DFT results

Task: estimate the rev-vdW-DF2 result for Ta2NbMoP4 in Pmm2.
Answer: computed VBM–CBM gap 0.0 eV

Task: estimate the DFT-r2SCAN result for ordered TiGe<sub>0.25</sub>Si<sub>1.75</sub> in P4mm, no. 99.
Answer: computed VBM–CBM gap 0.0 eV

Task: estimate the DFT-HSE06 result for tetragonal scheelite bismuth vanadium tetraoxide (+3% biaxial strain in the (110) plane).
Answer: computed VBM–CBM gap 3.5 eV

Task: estimate the DFT-HSE06 result for CaPb<sub>2</sub>F<sub>6</sub> in Immm, no. 71.
Answer: computed VBM–CBM gap 5.8 eV